DFT results

[DFT (PBEsol)] Pt2Ni2AgRu3 (Amm2) (remark: doubtful: it relaxed to a cell whose proportions differ from the given one's by over 8%): volume = 13.5 Å³/atom
[DFT (PBEsol)] RbBrI6 (R-3m): mean electron mass = 0.22 m_e
[r²SCAN+rVV10] PtRu5W2 (Amm2): volume = 14.1 Å³/atom
[PET-MAD-S 1.6 (machine-learned potential)] BiGe2Mg2Sb3 (C2): bulk modulus = 40 GPa